- diamond(111), with one H on each top C atom, recoil ejection of C from the surface, kick along the outward normal to the C atom, which has 4 C-C bonds to the surface and lies 1.59 Å below the highest atom, 0.88 nm² cell at 0 K, one trajectory after a recoil of 25.55 eV: r²SCAN molecular dynamics greatest force pulling the C back 12.63 eV/Å, rise of the C at the greatest force 1.51 Å, angle of its flight from the normal (as the C comes clear) 5 degrees, kinetic energy of its lateral motion (as the C comes clear) 0.01 eV, kinetic energy of the slab (as the C comes clear) 6.32 eV, largest displacement in the slab (as the C comes clear) 0.27 Å